First-principles data

cubic Ag$_3$BiO$_4$ in P$\bar{4}$3n by r²SCAN → avg. Bader vol. (Ag) 16.5 Å3, avg. Bader vol. (Bi) 18.0 Å3, avg. Bader vol. (O) 11.9 Å3
Ti2TaAuC in P4/mmm by r²SCAN → avg. Bader vol. (Ti) 10.0 Å3, avg. Bader vol. (Ta) 14.6 Å3, avg. Bader vol. (Au) 27.2 Å3, avg. Bader vol. (C) 12.3 Å3
tetragonal Y$_2$ScCu$_3$ in P4/mmm by r²SCAN → avg. Bader vol. (Y) 16.6 Å3, avg. Bader vol. (Sc) 11.9 Å3, avg. Bader vol. (Cu) 23.8 Å3
tetragonal ordered Mg$_{0.5}$Zn$_{0.5}$Pd$_3$ in P4/mmm by r²SCAN → avg. Bader vol. (Mg) 5.3 Å3, avg. Bader vol. (Pd) 17.0 Å3, avg. Bader vol. (Zn) 11.2 Å3
orthorhombic C$_3$H$_7$NO$_4$ in Pna2$_1$ by r2SCAN+rVV10 → avg. Bader vol. (C) 7.0 Å3, avg. Bader vol. (H) 4.8 Å3, avg. Bader vol. (O) 16.2 Å3, avg. Bader vol. (N) 6.6 Å3
orthorhombic RhPd$_3$Sn$_2$ in Pmc2$_1$ by r²SCAN → avg. Bader vol. (Pd) 16.9 Å3, avg. Bader vol. (Rh) 17.3 Å3, avg. Bader vol. (Sn) 15.6 Å3
orthorhombic LiMnO$_2$ in Pmmn by r2SCAN+U → avg. Bader vol. (Li) 3.0 Å3, avg. Bader vol. (Mn) 7.8 Å3, avg. Bader vol. (O) 13.0 Å3
rhombohedral FePd$_2$Ag in R3m by r²SCAN → avg. Bader vol. (Fe) 11.5 Å3, avg. Bader vol. (Pd) 16.2 Å3, avg. Bader vol. (Ag) 15.8 Å3
trigonal LiGaZrCl$_6$ in P$\bar{3}$1c by r2SCAN+rVV10 → avg. Bader vol. (Li) 3.6 Å3, avg. Bader vol. (Ga) 22.8 Å3, avg. Bader vol. (Zr) 11.7 Å3, avg. Bader vol. (Cl) 31.6 Å3
orthorhombic ZrIrAl in Pnma by r²SCAN → avg. Bader vol. (Zr) 13.7 Å3, avg. Bader vol. (Ir) 31.3 Å3, avg. Bader vol. (Al) 7.0 Å3
diamond-cubic Ge in Fd-3m by r²SCAN → avg. Bader vol. (Ge) 22.8 Å3
hexagonal Au$_7$P$_{10}$I in P$\bar{6}$2m by r²SCAN → avg. Bader vol. (Au) 25.1 Å3, avg. Bader vol. (P) 16.6 Å3, avg. Bader vol. (I) 36.9 Å3
hexagonal Zr$_4$C$_3$P in P6$_3$/mmc by r²SCAN → avg. Bader vol. (Zr) 12.0 Å3, avg. Bader vol. (C) 15.1 Å3, avg. Bader vol. (P) 21.8 Å3
tetragonal Ca$_2$NiCoN$_2$ in P4$_2$/mnm by r²SCAN → avg. Bader vol. (Ca) 12.6 Å3, avg. Bader vol. (Ni) 17.6 Å3, avg. Bader vol. (Co) 18.0 Å3, avg. Bader vol. (N) 13.8 Å3
monoclinic MoZn in P2$_1$/m by r²SCAN → avg. Bader vol. (Mo) 16.1 Å3, avg. Bader vol. (Zn) 13.3 Å3
monoclinic CuScSe$_2$ in P2$_1$/c by r²SCAN → avg. Bader vol. (Cu) 14.0 Å3, avg. Bader vol. (Sc) 10.8 Å3, avg. Bader vol. (Se) 29.2 Å3